Q: What does DFT-HSE06 give for rhombohedral intermetallic Au3Ag2Sn [R32]?
A: The formation energy is -0.05 eV per atom.